gas-phase ion-pair formation e⁻ + TaCl3(OiPr)2 → TaCl3(OiPr)⁻ + OiPr⁺ (rearranged) + e⁻; PBE0-D3(BJ)//ωB97X-D3(BJ) (remark: not checked against measurements); thermochemical threshold at 0 K: 8.51 eV
gas-phase ion-pair formation e⁻ + Si(NMe2)3(OiPr) → Si(NMe2)2(OiPr)⁻ + NMe2⁺ (rearranged) + e⁻; B2GP-PLYP-D3(BJ)//ωB97X-D3(BJ) (remark: not checked against measurements); thermochemical threshold at 0 K: 8.94 eV
gas-phase dissociative ionization e⁻ + Al(NMe2)3 → Al(NMe2)2⁺ + NMe2 + 2 e⁻; CCSD(T)//ωB97X-D3(BJ) (remark: not checked against measurements); thermochemical threshold at 0 K: 10.29 eV
gas-phase dissociative ionization e⁻ + InCl2(hfac) → InCl2⁺ + hfac + 2 e⁻, hfac: hexafluoroacetylacetonato; PBE0-D3(BJ)//ωB97X-D3(BJ) (remark: not checked against measurements); thermochemical threshold at 0 K: 11.80 eV
gas-phase ion-pair formation e⁻ + GeF(hmds) → GeF⁻ + hmds⁺ (rearranged) + e⁻, hmds: bis(trimethylsilyl)amido; PBE0-D3(BJ)//ωB97X-D3(BJ) (remark: not checked against measurements); thermochemical threshold at 0 K: 8.52 eV
gas-phase dissociative electron attachment e⁻ + PH(NEtMe)2 → P(NEtMe)2 + H⁻; CCSD(T)//ωB97X-D3(BJ) (remark: not checked against measurements); thermochemical threshold at 0 K: 2.54 eV
P(NCO)$_{2}$⁻ + NCO channel of dissociative attachment to P(NCO)$_{3}$ in the gas phase; CCSD(T)//ωB97X-D3(BJ) (remark: not checked against measurements); thermochemical threshold at 0 K: 1.87 eV
gas-phase dissociative ionization e⁻ + MgCp(SiH3) → MgCp⁺ + SiH3 + 2 e⁻; CCSD(T)//ωB97X-D3(BJ) (remark: not checked against measurements); thermochemical threshold at 0 K: 9.22 eV
gas-phase EI fragmentation Mn(SiH$_{3}$)(CO)$_{5}$ + e⁻ → [Mn(SiH$_{3}$)(CO)$_{4}$]⁺ (rearrangement ion) + CO + 2e⁻; r2SCAN-D4//ωB97X-D3(BJ) (remark: not checked against measurements); thermochemical threshold at 0 K: 10.06 eV
gas-phase dissociative ionization e⁻ + SePhCl → SePh⁺ + Cl + 2 e⁻; PBE0-D3(BJ)//ωB97X-D3(BJ) (remark: not checked against measurements); thermochemical threshold at 0 K: 10.65 eV
dissociative electron attachment to gas-phase B(NCO)$_{3}$ forming NCO⁻ and B(NCO)$_{2}$; CCSD(T)//ωB97X-D3(BJ) (remark: not checked against measurements); thermochemical threshold at 0 K: 2.09 eV
gas-phase dissociative electron attachment e⁻ + SiCl2(OtBu) → SiCl(OtBu) + Cl⁻; CCSD(T)//ωB97X-D3(BJ) (remark: not checked against measurements); thermochemical threshold at 0 K: -0.84 eV
gas-phase dissociative electron attachment e⁻ + SeH(NEt2) → SeH⁻ + NEt2; PBE0-D3(BJ)//ωB97X-D3(BJ) (remark: not checked against measurements); thermochemical threshold at 0 K: -0.16 eV
gas-phase dissociative electron attachment e⁻ + LaCl2(NEt2) → LaCl2 + NEt2⁻; ωB97M-V//ωB97X-D3(BJ) (remark: not checked against measurements); thermochemical threshold at 0 K: 3.13 eV
gas-phase dissociative electron attachment e⁻ + Ge(allyl)Me3 → GeMe3⁻ + allyl; CCSD(T)//ωB97X-D3(BJ) (remark: not checked against measurements); thermochemical threshold at 0 K: 1.62 eV
gas-phase dissociative ionization e⁻ + ZnCpMe → ZnCp⁺ + CH3 + 2 e⁻; CCSD(T)//ωB97X-D3(BJ) (remark: not checked against measurements); thermochemical threshold at 0 K: 10.60 eV
gas-phase dissociative electron attachment e⁻ + MoCl3(OEt) → MoCl2(OEt)⁻ + Cl; CCSD(T)//ωB97X-D3(BJ) (remark: not checked against measurements); thermochemical threshold at 0 K: 1.64 eV
gas-phase dissociative electron attachment e⁻ + Si(iBu)Cl3 → SiCl3 + iBu⁻; CCSD(T)//ωB97X-D3(BJ) (remark: not checked against measurements); thermochemical threshold at 0 K: 3.84 eV
gas-phase electron-impact dissociative ionization SeH(NiPr$_{2}$) + e⁻ → H⁺ + Se(NiPr$_{2}$) + 2e⁻; ωB97M-V//ωB97X-D3(BJ) (remark: not checked against measurements); thermochemical threshold at 0 K: 16.05 eV
the gas-phase dissociative ionization e⁻ + NbCl5(NCMe) → NbCl5 + MeCN⁺ + 2 e⁻, NCMe: acetonitrile; r2SCAN-D4//ωB97X-D3(BJ) (remark: not checked against measurements); thermochemical threshold at 0 K: 12.41 eV
gas-phase ion-pair formation e⁻ + Y(NEtMe)2(OH) → Y(NEtMe)2⁺ (rearranged) + OH⁻ + e⁻; B2GP-PLYP-D3(BJ)//ωB97X-D3(BJ) (remark: not checked against measurements); thermochemical threshold at 0 K: 8.47 eV
the gas-phase dissociative electron attachment e⁻ + Mg(EtCp)(NH2) → Mg(EtCp)⁻ + NH2; CCSD(T)//ωB97X-D3(BJ) (remark: not checked against measurements); thermochemical threshold at 0 K: 2.51 eV
gas-phase dissociative electron attachment e⁻ + AlMe3(py) → AlMe3⁻ + pyridine, py: pyridine; CCSD(T)//ωB97X-D3(BJ) (remark: not checked against measurements); thermochemical threshold at 0 K: 1.18 eV
gas-phase dissociative ionization e⁻ + RuH(hfac)(CO)2 → RuH(hfac)(CO) + CO⁺ + 2 e⁻, hfac: hexafluoroacetylacetonato; PBE0-D3(BJ)//ωB97X-D3(BJ) (remark: not checked against measurements); thermochemical threshold at 0 K: 16.46 eV